Computed values

Crystal; Space group; System; Method; Remark; Result
stannite Cu2S4SnZn; -; Zr_Cu, 1 in 10; AM05; doubtful; "net spin moment of the cell 0.342 μB; largest spin moment on one atom 0.075 μB"
Y-Ir-Zn compound YIrZn; P31m; Cd_Zn, 1 in 9; r²SCAN; -; "lattice constant a 7.128 Å; lattice constant c 3.914 Å; mean distance from the doped site to its 12 nearest neighbours 3.030 Å; change in volume per atom 1.196 %"